DFT results

OH-covered SiO2 (0001) surface (α-quartz model) with 9.7 silanediol-type hydroxyls per nm², counted as OH, etch step (*O)2SiF2 + HCl(g) → (*O)SiClF2 + *OH (HCl breaking the Si-O back bond), simulation cell with a 1.44 nm² cross-section parallel to the surface
functional: r2SCAN+rVV10
remark: the saddle covers only a later part of the step
zero-point correction to the activation barrier (from the adsorbed state): 0.08 eV
zero-point correction to the transition-state energy (relative to the separated reactants): 0.14 eV

bare Si(100), with buckled dimers (p(2×2)), reaction Ti(NMe2)4 → Ti(NMe2)3* + NMe2* (dissociative adsorption), 1.18 nm² cell
functional: r2SCAN+rVV10
remark: crowded by its periodic images
zero-point correction to the activation barrier (from the adsorbed state): -0.02 eV
zero-point correction to the transition-state energy (relative to the separated reactants): 0.06 eV